{"compound": "Nb2Te5", "space_group": "#12", "method": "r2SCAN+rVV10", "volume [Å^3/atom]": 28.2}
{"compound": "Sc2Ge5", "space_group": "#166", "method": "r2SCAN", "volume [Å^3/atom]": 21.4}
{"compound": "AuGeSe3", "space_group": "#12", "method": "r2SCAN+rVV10", "volume [Å^3/atom]": 26.2}
{"compound": "ZrTi3Nb2Mn12", "space_group": "#189", "method": "r2SCAN", "volume [Å^3/atom]": 14.8}
{"compound": "HgZnAs4", "space_group": "C2", "method": "r2SCAN+rVV10", "volume [Å^3/atom]": 23.4}
{"compound": "Mg2Cr2S5", "space_group": "#36", "method": "r2SCAN+rVV10", "volume [Å^3/atom]": 18.2}
{"compound": "Zn2InAsN4", "space_group": "#31", "method": "r2SCAN", "volume [Å^3/atom]": 12.3}
{"compound": "Ta4WFe", "space_group": "#123", "method": "r2SCAN", "volume [Å^3/atom]": 16.5}
{"compound": "LiHgPb2", "space_group": "#51", "method": "r2SCAN", "volume [Å^3/atom]": 24.9}
{"compound": "BiGaTiS5", "space_group": "#2", "method": "r2SCAN+rVV10", "volume [Å^3/atom]": 23.0}
{"compound": "Y2Rh3Si5", "space_group": "#15", "method": "r2SCAN", "volume [Å^3/atom]": 16.3}
{"compound": "RuSiO6", "space_group": "#2", "method": "r2SCAN+U+rVV10", "volume [Å^3/atom]": 12.9}
{"compound": "In3C2F", "space_group": "#2", "method": "r2SCAN", "volume [Å^3/atom]": 19.2}
{"compound": "AgCu2PO4", "space_group": "#2", "method": "r2SCAN+rVV10", "volume [Å^3/atom]": 11.7}
{"compound": "MoFe3Al6Si2", "space_group": "#21", "system": "no spin", "method": "r2SCAN", "volume [Å^3/atom]": 12.8}
{"compound": "YSi2N3", "space_group": "Pnna", "method": "r2SCAN", "volume [Å^3/atom]": 12.8}
{"compound": "Th8PaNi18Ir27", "space_group": "#191", "method": "r2SCAN", "volume [Å^3/atom]": 16.1}
{"compound": "BaCu3NbO5", "space_group": "P-1", "method": "HSE06", "volume [Å^3/atom]": 14.3}
{"compound": "Co3Sb4", "space_group": "#12", "method": "r2SCAN+rVV10", "volume [Å^3/atom]": 18.1}
{"compound": "MgZn3O4", "space_group": "#8", "method": "r2SCAN", "volume [Å^3/atom]": 11.8}
{"compound": "CuSn3As5", "space_group": "#194", "method": "r2SCAN+rVV10", "volume [Å^3/atom]": 25.2}
{"compound": "Ba2CrRuO6", "space_group": "#187", "method": "r2SCAN", "volume [Å^3/atom]": 13.4}
{"compound": "Sc6Ga2B", "space_group": "Fm-3m", "method": "r2SCAN", "volume [Å^3/atom]": 20.2}
{"compound": "Hf2TiN4", "space_group": "#55", "method": "r2SCAN", "volume [Å^3/atom]": 11.1}